Simulation summary

When selenium impurity on the arsenic site at the Al(001)/GaAs(001) interface, arsenic-terminated (1.56×10¹⁴ per cm²) is calculated with HSE06 (remark: an idealized interface; the same calculation in r2SCAN failed its lab check on Si and Ge), the electron Schottky barrier height shift, doped minus undoped is -0.36 eV.

We ran r2SCAN on MoSi2(001)/Si(110) interface with As substituted for Si (0.8×10¹⁴ per cm²) (remark: a nearly equal site gives another shift; an idealized interface; this method failed its lab check) and found that its electron Schottky barrier height shift, doped minus undoped is -0.18 eV.

We ran HSE06 on O as an interstitial at the interface of TiN(111) on Si(111) (1.95×10¹⁴ per cm²) (remark: another sort of site lies lower; a lone dopant may differ; an idealized interface; the same calculation in r2SCAN failed its lab check) and found that its electron Schottky barrier height shift, doped minus undoped is 0.26 eV.

When N_Si at the C49-TiSi2(010)/Si(001) interface (1.69×10¹⁴ per cm²) is calculated with r2SCAN (remark: another sort of site lies lower; an idealized interface; this method failed its lab check), the electron Schottky barrier height shift, doped minus undoped is -0.01 eV.